sigma-5 (210)[001] symmetric tilt grain boundary in fcc Cu with Pb impurity, solute on the Cu site 1.7 Å away from the interface plane, boundary area of 0.86 nm² per solute atom by r2SCAN meta-GGA (remark: this method missed its lab check) -> segregation energy relative to a substitutional site in bulk Cu (negative = favorable segregation) -0.85 eV